Within PW91, BaB2ZrO6 [R-3] is found to have an orientationally averaged effective hole mass (harmonic average) of 3.284 mₑ.
trigonal CoAl<sub>2</sub> [P-3m1] was studied in DFT (PBEsol), where its elastic stiffness constant C<sub>12</sub> equals 97.67 GPa, its elastic stiffness constant C<sub>13</sub> equals 59.20 GPa, its elastic stiffness constant C<sub>33</sub> equals 291.3 GPa, its elastic stiffness constant C<sub>44</sub> equals 53.47 GPa, its highest spin moment of any atom equals 0.469 Bohr magnetons and its isotropic Poisson ratio (VRH) equals 0.291.
Within DFT (PBEsol), cubic Cs2AgInCl6 ((001) biaxial strain, ε = +1.5%) is found to have a mass per unit volume of 4.093 g/cm^3, an average nearest-neighbor distance of 2.770 Å, a minimum first-shell distance around Cs of 3.676 Å, a first-shell Cs bond distance (max.) of 3.726 Å and an out-of-plane strain normal to (001) of -1.334 %.
Within DFT (PBE), rhombohedral Nb<sub>3</sub>Mo<sub>3</sub>CoAg [R3] ((0001) in-plane biaxial strain of +1.5%, no out-of-plane cell relaxation) is found to have a magnetic moment per atom of 0.17 μB per atom.
Within SevenNet-0 (machine-learned potential), orthorhombic PTaO<sub>4</sub> [Cmmm] is found to have a Hill shear modulus of 79.74 GPa and an isotropic Young's modulus in the Voigt–Reuss–Hill (VRH) scheme of 218.4 GPa.
Within r2SCAN meta-GGA, orthorhombic ordered In<sub>0.25</sub>Ga<sub>0.5</sub>Al<sub>0.25</sub>Sb [Pmm2] is found to have an orientationally averaged effective hole mass (harmonic average) of 0.096 mₑ.
Within DFT (PBE), an atomically thin sheet of ScInNb<sub>2</sub>S<sub>4</sub>Se<sub>4</sub> (remark: doubtful) is found to have an electron work function of 5.53 eV.
monoclinic ordered In<sub>0.25</sub>Ga<sub>0.625</sub>Al<sub>0.125</sub>N [Cm] (+3% equibiaxial strain in (100)) was studied in GFN1-xTB (tight binding), where its volume per atom equals 14.4 A^3/atom.
tetragonal Zr<sub>2</sub>SiN<sub>4</sub> [I-42d] was studied in WC (remark: doubtful: it includes the strain energy of another functional's geometry), where its ΔE<sub>f</sub> equals -1.64 eV per atom.
Within PET-OMat-S+D3(BJ) (machine-learned potential), tetragonal MnHg<sub>2</sub>S<sub>3</sub> [I-4m2] is found to have a volume per atom of 24.2 A^3/atom.
CuAu-ordered InGaSb2 [P-4m2] was studied in PBE+D3(BJ), where its volume per atom equals 32.4 A^3/atom.
Within MACE-MPA-0 (machine-learned potential), monoclinic SnGeSi<sub>4</sub> [Cm] (under uniaxial strain of +2.4% in the [100] direction) is found to have an energy relative to the unstrained structure of 4.316 meV per atom and a longitudinal stress in uniaxial tension (+) or compression (−) of 2.317 GPa.
trigonal Mo<sub>2</sub>Co<sub>2</sub>NiSi<sub>4</sub> [P3m1] (+3% equibiaxial strain in (0001)) was studied in DFT (PBEsol), where its volume per atom equals 13.8 A^3/atom.
monoclinic KLaSiS<sub>4</sub> [P2<sub>1</sub>/m] (under uniaxial strain of -1% in the [100] direction) was studied in r2SCAN meta-GGA, where its energy relative to the unstrained structure equals 0.385 meV per atom and its longitudinal stress in uniaxial tension (+) or compression (−) equals -0.433 GPa.
Within DFT (PBE), tetragonal CoNiGeSi [P4mm] (same cell size and shape as PtNiGeSi) is found to have a N(E) within ~0.2 eV of E<sub>F</sub> of 0.640 states/eV per atom, a Fermi velocity averaged over the Fermi surface of 2.502 10⁵ m/s and a highest spin moment of any atom of 0.437 Bohr magnetons.
Within GFN1-xTB (tight binding), hexagonal ordered Sn<sub>0.5</sub>Ge<sub>0.5</sub> [P6<sub>3</sub>mc] is found to have a bulk modulus K of 65 GPa.